Compound, Symmetry, Method, Volume [Å³/atom]
CaVO2H, P4/mmm, r²SCAN, 10.5